(101) face of alpha-cristobalite SiO₂ carrying 4.9 hydroxyls per square nanometre as single silanols, surface O atom (bonded to Si, and to Ge of the adsorbate; 0.1 Å above the adsorbate-free surface's top heavy atom) beside the adsorbed product of the step O-Ge(OEt)3* + Sb(SiMe3)3 → O-Ge(OEt)2(Sb(SiMe3)2)* + SiMe3(OEt) (earlier: Ge(OEt)4 binds at O-H and loses OEt as EtOH), surface coverage 0.61 nm⁻²
functional: r2SCAN ΔSCF on r2SCAN+rVV10 geometries
remark: its lab check passed, but had no case like this; the product may have lower forms
initial-state part of the O 1s shift (relative to the substrate's own line): -0.05 eV

bare h-La₂O₃(0001), O atom (bonded to C, and to 2 La of the surface) of intact adsorbed acetic acid, surface coverage 0.83 nm⁻²
functional: r2SCAN ΔSCF on r2SCAN+rVV10 geometries
remark: not checked against measurements; at best metastable, as a reacted form is lower
initial-state part of the O 1s shift (relative to O bonded to C in gaseous AcOH): -1.16 eV